Simulation summary

According to Boltzmann equation in r2SCAN, with As's mass set to 31, ordered ZnGeAs0.5P1.5 in C2 (temperature: 300, mass of: As, mass: 31.0) has a κ_l,avg (300 K, BTE, r2SCAN, mass of one element modified) of 37.21 W/(m K), a largest eigenvalue of κ_lat (r2SCAN, phonon BTE, T = 300 K, one element's mass altered) of 39.22 W/(m K), a smallest principal component of the lattice thermal conductivity tensor at 300 K from the Boltzmann transport equation with r²SCAN and a modified mass for one element of 34.58 W/(m K), a ratio of maximum to minimum directional lattice thermal conductivity at 300 K from the Boltzmann transport equation with r2SCAN and an altered atomic mass for one element of 1.13, a direction-averaged κ_L at 300 K without isotope scattering (r2SCAN phonon BTE, modified atomic mass for one element) of 40.37 W/(m K) and a mean phonon Γ/ω at 300 K (r2SCAN BTE, atomic mass of one species altered) of 0.70 %.

According to Boltzmann equation in r2SCAN, with Te's mass set to 31, stannite Cu2ZnSiTe4 (temperature: 300, grain: 1, mass of: Te, mass: 31.0) has a κ_l,avg (300 K, BTE, r2SCAN, mass of one element modified) of 10.20 W/(m K), a largest eigenvalue of κ_lat (r2SCAN, phonon BTE, T = 300 K, one element's mass altered) of 10.87 W/(m K), a smallest principal component of the lattice thermal conductivity tensor at 300 K from the Boltzmann transport equation with r²SCAN and a modified mass for one element of 8.87 W/(m K), a ratio of maximum to minimum directional lattice thermal conductivity at 300 K from the Boltzmann transport equation with r2SCAN and an altered atomic mass for one element of 1.23, a direction-averaged κ_L at 300 K without isotope scattering (r2SCAN phonon BTE, modified atomic mass for one element) of 10.49 W/(m K) and a mean phonon Γ/ω at 300 K (r2SCAN BTE, atomic mass of one species altered) of 1.95 %.